First-principles data

LaPt2Zn3 [P6/mmm, No. 191], silver replacing zinc (Ag_Zn), 1-in-18 replacement
functional: PBEsol
remark: doubtful
ΔE_sub: 0.48 eV

BaZnCl4 [Pbcn], neutral Cl interstitial, 24-atom cell, from the pure elements
functional: PET-OMat-S (machine-learned potential)
formation enthalpy: 0.64 eV